Simulation summary

Formula, Symmetry, Theory, Result
cubic Ta2Co6B, Fm-3m, DFT-r2SCAN, mass per unit volume 12.05 g/cm^3; E_hull (compound itself excluded from the hull) 89 meV/atom; atomisation energy per atom 5.77 eV per atom; electronic density of states at the Fermi level N(E_F) 0.47 per eV per atom
Sr2NdTaO6, P21/c, DFT-r2SCAN, mass per unit volume 6.70 g/cm^3; E_hull (compound itself excluded from the hull) -7 meV/atom
orthorhombic LaGeH, Cmcm, DFT-r2SCAN, mass per unit volume 6.34 g/cm^3; E_hull (compound itself excluded from the hull) -104 meV/atom; atomisation energy per atom 4.28 eV per atom; electronic density of states at the Fermi level N(E_F) 0.15 per eV per atom
monoclinic RbAlP, C2/m, r2SCAN+rVV10, mass per unit volume 3.13 g/cm^3; E_hull (compound itself excluded from the hull) 54 meV/atom; atomisation energy per atom 3.30 eV per atom